Computed values

We ran r²SCAN on TmAu (space group Cmcm) and found that its elastic constant (C11) is 119 GPa, its elastic constant (C12) is 70.0 GPa, its elastic constant (C13) is 76.0 GPa, its elastic constant (C22) is 157 GPa, its elastic constant (C23) is 90.1 GPa and its elastic constant (C33) is 143 GPa.
When HfCrSb4 (space group Cm) is calculated with r²SCAN, the elastic constant (C11) is 142 GPa, the elastic constant (C12) is 58.3 GPa, the elastic constant (C13) is 35.7 GPa, the elastic constant (C22) is 78.1 GPa, the elastic constant (C23) is 40.5 GPa and the elastic constant (C33) is 89.5 GPa.
We ran r²SCAN on BaCa2Ag3 (space group P4/mmm) and found that its elastic constant (C11) is 50.9 GPa, its elastic constant (C12) is 24.7 GPa, its elastic constant (C13) is 27.5 GPa, its elastic constant (C33) is 55.8 GPa, its elastic constant (C44) is 16.7 GPa and its elastic constant (C66) is 19.5 GPa.
When C2H4O (space group P21/c) is calculated with r²SCAN+rVV10, the elastic constant (C11) is 24.2 GPa, the elastic constant (C12) is 6.0 GPa, the elastic constant (C13) is 6.9 GPa, the elastic constant (C22) is 20.7 GPa, the elastic constant (C23) is 9.8 GPa and the elastic constant (C33) is 18.8 GPa.
We ran r²SCAN on Ca4Ni2CuC5 (space group C2/m) and found that its elastic constant (C11) is 141 GPa, its elastic constant (C12) is 32.2 GPa, its elastic constant (C13) is 91.4 GPa, its elastic constant (C22) is 168 GPa, its elastic constant (C23) is 40.1 GPa and its elastic constant (C33) is 115 GPa.
We ran r²SCAN on SrMg3Ga (space group P21/m) and found that its elastic constant (C44) is 38.5 GPa, its elastic constant (C55) is 18.5 GPa, its elastic constant (C66) is 29.9 GPa, its elastic constant (C15) is 2.6 GPa, its elastic constant (C25) is -0.4 GPa and its elastic constant (C35) is -4.6 GPa.
We ran r²SCAN+U on CaMo(BO3)2 (space group C2/c) and found that its elastic constant (C44) is 46.6 GPa, its elastic constant (C55) is 57.5 GPa, its elastic constant (C66) is 74.0 GPa, its elastic constant (C15) is 31.5 GPa, its elastic constant (C25) is 18.2 GPa and its elastic constant (C35) is 30.8 GPa.
We ran r²SCAN on Zr6Sn2C (space group Fm-3m) and found that its elastic constant (C11) is 137 GPa, its elastic constant (C12) is 115 GPa and its elastic constant (C44) is 72.4 GPa.
When Y2CoAuC (space group P4/mmm) is calculated with r²SCAN, the elastic constant (C11) is 219 GPa, the elastic constant (C12) is 53.8 GPa, the elastic constant (C13) is 49.7 GPa, the elastic constant (C33) is 300 GPa, the elastic constant (C44) is 40.0 GPa and the elastic constant (C66) is 41.5 GPa.
We ran r²SCAN on Zr2GaSb3 (space group P-4m2) and found that its elastic constant (C11) is 176 GPa, its elastic constant (C12) is 59.0 GPa, its elastic constant (C13) is 53.8 GPa, its elastic constant (C33) is 192 GPa, its elastic constant (C44) is 59.7 GPa and its elastic constant (C66) is 98.6 GPa.
We ran r²SCAN on Ba2Zr2O5 (space group P4/mmm) and found that its elastic constant (C11) is 311 GPa, its elastic constant (C12) is 92.2 GPa, its elastic constant (C13) is 54.9 GPa, its elastic constant (C33) is 133 GPa, its elastic constant (C44) is 69.5 GPa and its elastic constant (C66) is 88.1 GPa.
When Tl3CrS3 (space group P2_1/m) is calculated with r²SCAN+rVV10, the elastic constant (C46) is -0.9 GPa.